Simulation summary

r2SCAN gives Li1 O6 Ti2 Y1 (space group R3) a formation enthalpy of -3.34 eV atom⁻¹.